Simulation summary

[r2SCAN ΔSCF on r2SCAN+rVV10 geometries] adsorbate-free W(110), surface W atom (bonded to 10 W, and to S of the adsorbate; level with the adsorbate-free surface's top heavy atom; one of 3 alike) beside reacted SOCl2 (split into S (on W), O (on W) and 2 × Cl (on W)), 0.88 nm⁻² coverage (remark: its lab check passed, but had no case like this; other products may be lower): EB(W 4f7/2) (EF = 0, calibrated to one experimental line) = 31.27 eV, W 4f7/2 core-level shift with respect to the substrate line = -0.12 eV, initial-state W 4f7/2 chemical shift referenced to the substrate signal = 0.00 eV, final-state contribution to the W 4f7/2 core-level shift relative to the substrate peak = -0.12 eV